First-principles data

indium zinc oxide (amorphous, 2 In per 1 Zn), O atom (neighbours In at 2.03 Å (which has 5 O), In at 2.15 Å (6 O), In at 2.18 Å (6 O)), pristine structure from quench run 5, 1 eV line broadening, absolute energy scale set by the measured peak of ZnO | LAK with a full core hole on r²SCAN geometries (remark: such values missed their lab check; a learned potential made the glass) | O K-edge XANES onset energy at σ = 0.25 Mb 530.99 eV | center of gravity of the O K-edge absorption from 528 to 548 eV 538.50 eV | O K-edge XAS peak position (1st of 4 peaks) 533.2 eV | hν at the 2nd of 4 O K-edge absorption maxima 537.4 eV | O K-edge XAS peak energy E_peak (3rd of 4) 540.0 eV | 4th peak energy in O K-XANES (of 4 peaks) 546.5 eV
amorphous indium gallium zinc oxide with an atomic ratio of In:Ga:Zn = 2:1:1, O atom (neighbours Ga at 1.82 Å (which has 4 O), In at 2.13 Å (5 O), Zn at 2.21 Å (5 O), In at 2.45 Å (6 O)), pristine structure from quench run 5, 1 eV line broadening, absolute energy scale set by the measured peak of ZnO | LAK with a full core hole on r²SCAN geometries (remark: such values missed their lab check; a learned potential made the glass) | O K-edge XANES onset energy at σ = 0.25 Mb 531.72 eV | center of gravity of the O K-edge absorption from 528 to 548 eV 538.45 eV | O K-edge XAS peak position (1st of 5 peaks) 533.7 eV | hν at the 2nd of 5 O K-edge absorption maxima 535.6 eV | O K-edge XAS peak energy E_peak (3rd of 5) 537.7 eV | 4th peak energy in O K-XANES (of 5 peaks) 539.1 eV